* monoclinic Sc2InAl3Cu3O12 (Cm, #8): SevenNet-0 (machine-learned potential) bulk modulus 161 GPa
* cubic CaIn (Pm-3m, #221): PBEsol bulk modulus 38 GPa
* Li2Ni2CS (P4mm): MACE-MPA-0 (machine-learned potential) bulk modulus 74 GPa
* AgAu3O2 (R-3m): PBE+U+D3(BJ) bulk modulus 72 GPa
* CaCdPF (P4/nmm): WC bulk modulus 66 GPa
* trigonal ordered ZnS0.25Se0.5Te0.25 (P3m1, #156): MACE-MPA-0 (machine-learned potential) bulk modulus 53 GPa
* Sc6GaN7 (R-3m): PET-OMAD-S+D3(BJ) (machine-learned potential) bulk modulus 216 GPa
* Bi (Pm-3m), at 10 GPa: PET-OMAD-S (machine-learned potential) bulk modulus 99 GPa; vs lab value: Bi (I, R-3m) at ambient pressure: bulk modulus = 31.5 GPa
* Ta2Nb2CN3 (P-6m2): SevenNet-l3i5 (machine-learned potential) bulk modulus 322 GPa
* Ga3AlAs2Sb2 (R3m): MACE-MPA-0 (machine-learned potential) bulk modulus 52 GPa
* face-centered cubic aluminium: PBEsol bulk modulus 83 GPa; vs lab value: bulk modulus = 70 GPa
* cubic Mg4HfN4 (P-43m, #215): PET-OMAD-S (machine-learned potential) bulk modulus 133 GPa